Formula, Space group, Case, Method, Remark, Formation energy [eV/atom]
indium gold antimonide InAu3Sb, #59, -, DFT-PBEsol, -, -0.1
W-Co compound WCo5, #65, -, OFR2, doubtful: it includes the strain energy of another functional's geometry, 0.0
LaPd2SbAs, P4/nmm, -, OFR2, doubtful: it includes the strain energy of another functional's geometry, -1.0
RbCs2Cu3P2, R-3m, -, DFT-PBEsol, -, -0.3
cubic antiperovskite Ca3GeO, Pm-3m, -, DFT-r2SCAN, -, -1.7
Ba-Sr-Ca-Mg compound BaSrCaMg, #99, 1/1 superlattice, DFT-r2SCAN, -, 0.0
YPtSiGe, #12, 2/2 superlattice, DFT-r2SCAN, -, -1.0
NiSiGe, #129, 1/1 superlattice, rSCAN, -, -0.2